First-principles data

## Sr3TiGeO7 (I4mm), on the lattice of Sr3TiSnO7
HSEsol results
computed minimum direct energy gap: 3.708 eV

## CuInSn2O6 (copper indium tin oxide) (R3), under uniaxial strain of +2% in the [11-20] direction
r²SCAN results
c lattice constant: 14.64 Å
D_calc: 6.803 g/cm3
average nearest-neighbour interatomic distance: 2.051 Å
minimum distance from In to its nearest neighbors: 2.136 Å
d_max from In to its first coordination shell: 2.305 Å
mean transverse normal strain: -0.713 %

## HfTiMoS6 (hafnium titanium molybdenum sulfide) (R3)
mBEEF results
net magnetic moment μ: 0.22 Bohr magnetons per atom

## intermetallic HfZr7 (Immm), -1.2% equibiaxial strain in (100)
SCAN+rVV10 results
density of states within about 0.2 eV of the Fermi energy: 0.989 states/eV per atom

## intermetallic Pd3PtCu4 (P4/mmm), P4/mmm-type order, 33% pairs of dissimilar atoms
EAM (force field) results
mean atomic volume: 13.4 Å3/atom

## intermetallic Co2Pt4AuCu (P4mm), -1.5% equibiaxial strain in (110)
PET-OMat-S (machine-learned potential) results
mean atomic volume: 14.2 Å3/atom

## CaIn2Te4 (calcium indium telluride) (I422)
SCAN results
remark: doubtful: it includes the strain energy of another functional's geometry
ΔHf: -0.73 eV atom⁻¹

## C20H14N4 (P-1), under 6 GPa
SCC-DFTB+LJ (tight binding) results
remark: doubtful
hole effective mass mh* harmonically averaged over directions: 3.656 m_0